First-principles data

| crystal | functional | remark | binding energy of the free neutral atom to the sheet (positive if bound) [eV] |
|---|---|---|---|
| adatom of O on free-standing monolayer WSe2 (2H) under 2% biaxial compression | HSE | the same atoms are lower as another defect; not checked against measurements | 2.00 |